Computed values

1. Cr3Al4 (space group I4/mmm): DFT-r2SCAN bulk modulus 112 GPa
2. Zr3Au4Zn2 (space group C2/m): DFT-r2SCAN bulk modulus 138 GPa
3. ordered Ge0.5Si0.5 (space group P-6m2): DFT-r2SCAN bulk modulus 84 GPa
4. CrRh2Pt (space group P4/mmm): DFT-r2SCAN bulk modulus 233 GPa
5. NiRh4CuIn2 (space group P4/mmm): DFT-r2SCAN bulk modulus 189 GPa
6. TiPSe (space group Immm): DFT-r2SCAN bulk modulus 118 GPa
7. Hf4RhAu (space group P4/mmm): DFT-r2SCAN bulk modulus 150 GPa
8. RbLuP2O7 (space group P21/c): DFT-r2SCAN bulk modulus 39 GPa